Task: estimate the the study of adsorption in the RPA (on RPBE's orbitals and structures) result for the (111) surface of cubic nickel silicide (NiSi2) [Fm-3m, no. 225].
Answer: energy of CO on one atom less that at its best other site, in the RPA -0.14 eV

Q: What does the study of adsorption in the RPA (on RPBE's orbitals and structures) give for the (010) surface of monoclinic palladium boride (Pd5B) [P21/c, no. 14]?
A: The energy of CO on one atom less that at its best other site, in the RPA is 0.20 eV.

Q: What does the study of adsorption in the RPA (on RPBE's orbitals and structures) give for the (11-20) surface of Mg3Rh3Bi [R-3m]?
A: The energy of CO on one atom less that at its best other site, in the RPA is -0.03 eV.

Q: What does the study of adsorption in the RPA (on RPBE's orbitals and structures) give for the (111) surface of cubic ThPd3 intermetallic [Pm-3m, no. 221] (sites: 2)?
A: The energy of CO on one atom less that at its best other site, in the RPA is -0.09 eV.

Task: estimate the the study of adsorption in the RPA (on RPBE's orbitals and structures) result for the (0001) surface of trigonal vanadium palladium carbide (V4Pd2C3) [P-3m1, no. 164] (sites: 2).
Answer: energy of CO on one atom less that at its best other site, in the RPA -0.12 eV

Q: What does the study of adsorption in the RPA (on RPBE's orbitals and structures) give for the (111) surface of cubic yttrium iridium boride (YIr3B) [Pm-3m, no. 221]?
A: The energy of CO on one atom less that at its best other site, in the RPA is 0.02 eV.

Task: estimate the the study of adsorption in the RPA (on RPBE's orbitals and structures) result for the (10-14) surface of rhombohedral zirconium tungsten carbide (ZrWC2) [R-3m, no. 166] (sites: 2).
Answer: energy of CO on one atom less that at its best other site, in the RPA -0.24 eV

Q: What does the study of adsorption in the RPA (on RPBE's orbitals and structures) give for the (111) surface of cubic Rh7Sn intermetallic [Fm-3m, no. 225]?
A: The energy of CO on one atom less that at its best other site, in the RPA is -0.20 eV.

Task: estimate the the study of adsorption in the RPA (on RPBE's orbitals and structures) result for the (001) surface of tetragonal TiMoGa6 intermetallic [I41/amd, no. 141].
Answer: energy of CO on one atom less that at its best other site, in the RPA -0.40 eV

Task: estimate the the study of adsorption in the RPA (on RPBE's orbitals and structures) result for the (100) surface of rock-salt HfN [Fm-3m] (sites: 2).
Answer: energy of CO on one atom less that at its best other site, in the RPA 0.03 eV

Task: estimate the the study of adsorption in the RPA (on RPBE's orbitals and structures) result for the (001) surface of tetragonal Li2Pd3Be2 intermetallic [I4/mmm, no. 139] (sites: 2).
Answer: energy of CO on one atom less that at its best other site, in the RPA -0.06 eV

Q: What does the study of adsorption in the RPA (on RPBE's orbitals and structures) give for the (0001) surface of Rh6Pt3Sn [R-3m] (sites: 2)?
A: The energy of CO on one atom less that at its best other site, in the RPA is -0.11 eV.

Task: estimate the the study of adsorption in the RPA (on RPBE's orbitals and structures) result for the (0001) surface of rhombohedral Pt3Au intermetallic [R-3m, no. 166].
Answer: energy of CO on one atom less that at its best other site, in the RPA -0.12 eV